DFT results

Compound & Symmetry & Case & Theory & Remark & Result \\
\hline
Bi8Se9 & R-3m & at 300 K & r2SCAN+rVV10 & - & frequency below which phonons contribute 50% of κ$_{L}$ 34 cm^-1; frequency below which phonons contribute 90% of κ$_{L}$ 94 cm^-1 \\
TaW & Fd-3m & - & r²SCAN & - & calculated bandgap energy 0.00 eV \\
Y3VO6 & R-3 & at 600 K & r2SCAN+U & - & third-order anharmonic force in classically sampled thermal configurations as a percent of the harmonic force 20; percentage share of four-phonon interactions in the scattering of heat-conducting phonons 5; percentage of lattice thermal conductivity from wave-like tunnelling 32 \\
orthorhombic ScUS$_{3}$ & No. 63 & T/K = 300 & r²SCAN & - & median group speed of heat-carrying modes in the direction of poorest heat conduction 2.1 km s⁻¹; median lifetime of heat-carrying phonons along the direction of lowest thermal conductivity 43 ps \\
monoclinic GaMoO$_{3}$ & No. 15 & - & r2SCAN+U & - & first-neighbor distance r(Ga–O) 1.82 Å; first-neighbor distance r(Mo–O) 2.06 Å \\
monoclinic Ba$_{3}$FeNb$_{2}$O$_{9}$ & No. 12 & - & HSE & - & optical dielectric constant 4.68; refractive index 2.16; birefringence Δn 0.037; reflectance in the transparent region below the gap 0.135; electronic polarisability 27.3 Å³ per formula unit \\
orthorhombic Ba$_{2}$MgS$_{3}$ & No. 62 & - & r2SCAN+rVV10 & without LO-TO splitting & highest-frequency Γ mode without LO–TO splitting 368 cm^-1 \\
orthorhombic BiSF & No. 62 & - & r2SCAN+rVV10 & - & root-mean-square displacement of fluorine atoms along a at 298 K 0.118 Å; r.m.s. amplitude of vibration of fluorine parallel to the b axis at 298 K 0.100 Å; r.m.s. amplitude of thermal vibration of F along the c-axis at T = 298 K 0.128 Å \\